According to r2SCAN, a Ga atom (bonded to 5 O; 3.94 Å from the defect) at an O vacancy holding one H (charge -1; as H on metal; the missing O was bonded to 1 In and 2 Ga; nearest metals Ga at 1.3 Å, Ga at 2.0 Å, In at 2.2 Å, Ga at 3.5 Å and Ga at 3.6 Å) in amorphous oxide of In and Ga in the atomic ratio 1:5 (remark: not checked against measurements; a learned potential made the glass; metals trap two of the electrons, and in HSE06 such forms are almost never as stable as charge +1; without the cell's charged background, about 0.2 eV higher per unit of positive charge; with the core hole its sign may differ) has an initial-state Ga 1s core-level binding energy shift relative to the Ga average in the defect-free film of -0.41 eV and a Ga 1s BE shift (initial state only, same atom, defective minus pristine) of -0.07 eV.